Calculated properties

- CdIn2GeN4 (space group I-42m): HSE06 hybrid DFT theoretical band gap 1.14 eV
- WGe2 (space group Pnma): r2SCAN meta-GGA V/N 15.7 Å^3/atom
- Sc4TiN5 (space group C2/m): r2SCAN meta-GGA ρ 4.54 g/cm³, formation energy ΔEcp relative to the most competing phases 1 meV per atom, energy of cohesion 6.61 eV/atom, DOS(EF) 0.16 per eV per atom
- NbWB (space group Cmcm): r2SCAN meta-GGA ρ 12.34 g/cm³, formation energy ΔEcp relative to the most competing phases 19 meV per atom, energy of cohesion 7.41 eV/atom, DOS(EF) 0.30 per eV per atom
- Sc5Tc2C7 (space group Cmmm): r2SCAN meta-GGA enthalpy of formation -0.59 eV/atom
- InSbSe (space group C2/m): r2SCAN meta-GGA bulk modulus 22 GPa
- Ho3NTe3 (space group P21/c): HSE06 hybrid DFT ρ 7.60 g/cm³, formation energy ΔEcp relative to the most competing phases 2 meV per atom
- Ba2NiGa (space group R3m): GGA-PBEsol bulk modulus 17 GPa